an O vacancy near the interface of monoclinic HfO2(001) on amorphous SiO2 (3.4 Å into the amorphous SiO2 from interface 1, at a site bonded to 2 Si) was studied in HSE06 hybrid DFT (remark: one site in one model), where its net spin moment of the cell at charge -1 equals 1 μB, its shortest Si···Si separation across the vacancy, charge state -1 equals 3.11 Å and its peak single-atom spin from Hirshfeld population analysis, on Si, in the -1 charge state equals 0.35 μB.